Calculated properties

bare Mo(110), reaction Ru(tmm)(CO)3 → Ru(tmm)(CO)2* + CO* (Ru(tmm)(CO)3 = tricarbonyl(trimethylenemethane)ruthenium) at a full inhibitor layer of aniline (bound by aniline → C6H6N* + ½ H2; 2.6 per nm²), less one molecule per cell,, 1.54 nm² cell, gas at 10 Pa | transition-state theory on optB88-vdW//r²SCAN+rVV10 (remark: not checked against measurements; from a constrained structure, not a true saddle; the product can fall back, so it assumes a further step that takes 1 s; with estimated vibrations) | log10 of the net rate per site in s⁻¹, ignoring competing reactions (150 °C) -14.3 | log10 of the net rate per site in s⁻¹, ignoring competing reactions (250 °C) -11.5 | log10 of the net rate per site in s⁻¹, ignoring competing reactions (350 °C) -9.6